compound; space group; system; theory; calculated widest DOS gap near the Fermi level E_F [eV]; calculated HOMO-LUMO gap [eV]
ordered Ti0.75Zr0.25O2; Pmm2; neutral zirconium vacancy (V_Zr), 48-atom supercell; PBEsol0; 4.420; 4.420